1. C (Fd-3m), Zr on C's site, charge +1, spin 1/2, about Cs symmetry, nucleus: C with 4 C at 1.51 to 1.55 Å, 2.25 Å from the atom with the most spin, mean of 2 alike: HSE06 hybrid DFT principal ¹³C hyperfine coupling constant of smallest magnitude 7.43 MHz, ¹³C hyperfine principal value A2 (intermediate in magnitude) 7.81 MHz, ¹³C hyperfine principal value Azz (largest in magnitude) 13.9 MHz, core-polarization correction to the ¹³C Fermi-contact hyperfine coupling -1.79 MHz
2. 4H-carborundum, aluminum–beryllium defect pair (Al_Si–Be_Si), 4H polytype, charge 0, spin 1/2, on the hexagonal site of Si and the quasi-cubic site of Si, about Cs symmetry, nucleus: C with 1 Be at 1.80 Å and 3 Si at 1.87 to 1.89 Å, 3.16 Å from the atom with the most spin: HSE06 hybrid DFT (remark: the ground state is unsure; may be spin-contaminated; rough, as it's sensitive to the k-mesh) principal ¹³C hyperfine coupling constant of smallest magnitude 6.28 MHz, ¹³C hyperfine principal value A2 (intermediate in magnitude) 16.1 MHz, ¹³C hyperfine principal value Azz (largest in magnitude) 32.5 MHz, core-polarization correction to the ¹³C Fermi-contact hyperfine coupling -12.9 MHz